HSE06 hybrid DFT gives Pb$_3$BaSeS$_3$ (space group I4/mmm, #139) (remark: doubtful: the cell and its end members may not have kept one structure) an E$_{mix}$ (ref. BaPb$_3$S$_4$ and BaPb$_3$Se$_4$, both P4/mmm) of 1.211 meV/atom.
r2SCAN+rVV10 predicts that the (100) surface of AlCu$_2$BS$_4$ (space group I-4, #82) (5.1 Å film) (remark: doubtful: the cells may differ in a second way, such as a distortion that only some of them made, so their differences needn't come from the stated change) has an ionisation energy of 5.5 eV.
r2SCAN meta-GGA gives NbTa$_2$B$_4$ (space group P1, #1) a ρ of 11.41 g cm⁻³, a mean distance to the closest neighbouring atom of 2.066 Å, a lattice parameter a of 4.548 Å, a b of 4.549 Å, a c of 7.375 Å and an average distance d$_{avg}$ from Ta to the 7 nearest atoms of 2.415 Å.
DFT (PBEsol) predicts that a neutral vacant H site in BaHSI (space group P6$_3$mc, #186) (32-atom cell) (remark: doubtful: differences from other cells or methods may come from unequal k-meshes, smearings or other settings) has a max. atomic spin moment m$_s$ of 0.697 μ_B.
DFT (PBEsol) predicts that the (11-20) surface of Al$_2$GaAs$_3$ (space group P3m1, #156) (6.0 Å film) has an ionisation energy of 5.3 eV.
r2SCAN meta-GGA gives Ta$_2$AgNaN$_4$ (space group I-4, #82) (remark: doubtful: it includes the strain energy of another functional's geometry) an E$_{mix}$ (ref. NaTaN$_2$ and AgTaN$_2$, both I-42d) of 1.256 meV/atom.
r2SCAN+SOC predicts that the (010) surface of Ag3Al5 (space group Cm) (7.3 Å film) has a DOS within ~0.2 eV of E$_F$ of 0.375 states/eV per atom.
r2SCAN meta-GGA gives CdZn3Se2Te2 (space group Amm2) a lattice parameter a of 4.232 Å, a b of 8.540 Å and a c of 12.00 Å.
HSE06 hybrid DFT predicts that Co$_4$Fe (space group I4/m, #87) (remark: doubtful: it includes the strain energy of another functional's geometry) has a heat of formation of -0.3 eV atom⁻¹.
HSEsol+SOC predicts that the (010) surface of monoclinic Bi$_2$Rh (10.2 Å film) (remark: doubtful: this k-mesh is coarse for a metal) has a work function φ of 4.3 eV.
MACE-MPA-0 (machine-learned potential) gives a neutral Ni-on-Fe antisite defect (site 2 of 3) in NiFe$_7$ (space group I4/mmm, #139) (32-atom cell, Fe-rich) a formation energy E$_f$ of -0.1 eV.
rev-vdW-DF2 predicts that a 2D form of PtSSe (space group P-3m1, #164) (3 layers) (remark: doubtful) has an electron affinity χ of 4.7 eV.
DFT (PBEsol) predicts that the (001) surface of Ta$_4$HfC$_5$ (space group I4/m, #87) (4.5 Å film) has a surface energy per unit area of 2.0 J m⁻².
r2SCAN+SOC gives Cd substituting for In (site 2 of 2) in ZrPt12In3 (space group P4/mmm) (1 in 6) a DOS within ~0.4 eV of E$_F$ of 0.599 states/eV per atom.
DFT-LDA predicts that ordered AlGaSe$_{0.25}$S$_{0.25}$Te$_{2.5}$ (space group P1, #1) (remark: doubtful: it includes the strain energy of another functional's geometry) has a heat of formation of -0.4 eV atom⁻¹.
DFT (PBEsol) gives Cs4KAu5 (space group P4/mmm) (remark: without LO-TO splitting) a highest phonon wavenumber at q = 0 (without LO–TO splitting) of 123 cm^-1.
DFT (PBEsol) gives AlGaPdLa (space group R3m, #160) a DOS within ~0.2 eV of E$_F$ of 0.647 states/eV per atom, a ⟨v$_F$⟩ of 3.872 10⁵ m/s, a polycrystalline shear modulus in the Voigt-Reuss-Hill approximation of 40.84 GPa, a Young's modulus (Voigt–Reuss–Hill average) of 105.7 GPa, an elastic constant C$_{11}$ of 170.0 GPa and an elastic constant C$_{12}$ of 71.69 GPa.
r2SCAN+D3(BJ) gives Pd$_3$Rh$_3$Sc$_5$Y (space group Imm2, #44) (remark: doubtful: it includes the strain energy of another functional's geometry) a heat of formation of -1.0 eV atom⁻¹.
r2SCAN meta-GGA gives the (010) surface of Sr3Al2Sn4 (space group C2/m) (6.8 Å film) a DOS within ~0.2 eV of E$_F$ of 0.385 states/eV per atom.
v2-sregTM gives the (0001) surface of Fe2Co2Ge (space group R-3m) (12.4 Å film) a DOS within ~0.2 eV of E$_F$ of 0.545 states/eV per atom, a spin polarization P close to the Fermi level of -24.11 % and a max. atomic spin moment m$_s$ of 2.959 μ_B.
PET-OMat-S (machine-learned potential) gives AlCuIrZr (space group F-43m, #216) a lowest optical-branch frequency at the BZ center (negative for an imaginary mode) of 91.49 cm^-1.
DFT (PBEsol) predicts that IrCaSr$_2$ (space group Pnma, #62) has a DOS within ~0.4 eV of E$_F$ of 0.548 states/eV per atom.
r2SCAN meta-GGA predicts that TaLaGe (space group P4/nmm, #129) has a DOS within ~0.4 eV of E$_F$ of 0.690 states/eV per atom.
DFT-LDA gives the (101) surface of AuZr (space group P4/nmm, #129) (12.2 Å film) a DOS within ~0.2 eV of E$_F$ of 0.773 states/eV per atom.
DFT (PBEsol) gives Ta$_4$ZrC$_5$ (space group I4/mmm, #139) a DOS within ~0.4 eV of E$_F$ of 0.297 states/eV per atom.
r2SCAN meta-GGA gives the (10-11) surface of Pt$_6$Co$_7$ (space group R-3m, #166) (12.1 Å film) a DOS within ~0.2 eV of E$_F$ of 0.643 states/eV per atom, a spin polarization P close to the Fermi level of -59.76 % and a max. atomic spin moment m$_s$ of 2.219 μ_B.
r2SCAN+D3(BJ) predicts that a neutral vacant Al site (site 3 of 4) in Al$_4$In$_2$P$_5$As (space group P3m1, #156) (48-atom cell, from the pure elements) has a formation energy E$_f$ of 5.0 eV.
DFT (PBEsol) predicts that the (010) surface of Ti$_3$C (space group Immm, #71) (12.5 Å film) has a work function φ of 3.7 eV.
HSE06 hybrid DFT gives a neutral In interstitial in Hf4InGa (space group P4/mcc) (24-atom cell) a DOS within ~0.4 eV of E$_F$ of 0.550 states/eV per atom.
AM05 predicts that Al$_4$Ni$_2$PtRu (space group P4/mmm, #123) has a DOS within ~0.4 eV of E$_F$ of 0.389 states/eV per atom.
HSE06+D3 gives GeGaBiS (space group P3m1, #156) a cell volume per atom of 27 Å³/atom.
DFT-LDA predicts that Sc$_4$CSeS$_2$ (space group I4/mmm, #139) has a cell volume per atom of 16 Å³/atom.